DFT results

* bare TiN(100) substrate compared with an amorphous Si<sub>3</sub>N<sub>4</sub> substrate exposing 4.3 NH<sub>2</sub> and 4.3 NH sites per nm², initial uptake of bis(ethylcyclopentadienyl)ruthenium after the inhibitor CF3COOH (100 Pa; a layer with a one-molecule gap in each cell wherever it stays), precursor pressure of 10 Pa: transition-state theory on r2SCAN+rVV10 (no better than guessing on published processes) (remark: this method missed its lab check on sticking probabilities; first steps on ideal surfaces, not a film's selectivity; one patch of a glass that a learned potential made; the slab has a lower form; this approach missed its lab check on selectivity; uptake on Si3N4 may be too high; uptake on TiN(100) may be too low) log10 of the uptake rate ratio, TiN(100) versus Si<sub>3</sub>N<sub>4</sub>, 150 °C -26.1, log10 of the uptake rate ratio, TiN(100) versus Si<sub>3</sub>N<sub>4</sub>, 250 °C -21.1, log10 of the uptake rate ratio, TiN(100) versus Si<sub>3</sub>N<sub>4</sub>, 350 °C -17.6